DFT results

crystal  system  functional  remark  Fermi-referenced Ru 3d5/2 XPS binding energy calibrated to a single measured peak [eV]  Ru 3d5/2 CLS relative to the substrate component [eV]
Ru(0001)-p(2×2)-O (θ = 1/4, hcp sites)  surface Ru atom (bonded to O and 9 Ru, and to Zn of the adsorbate; 1.1 Å below the adsorbate-free surface's top heavy atom; one of 3 alike) beside the adsorbed product of the step ZnEt2 → ZnEt* + Et*, θ = 0.99 nm⁻²  PBEsol ΔSCF on r²SCAN+rVV10 geometries  its lab check passed, but had no case like this; the product may have lower forms  280.01  0.01